DFT results

* WZrN2 (No. 25): LDA mass density 11.74 g/cm³, mean nearest-neighbour distance 2.182 angstrom, length of lattice vector a 2.857 angstrom, unit-cell edge length b 2.929 angstrom, c lattice constant 5.125 angstrom, average distance from the Zr site to its 6 nearest neighbors 2.263 angstrom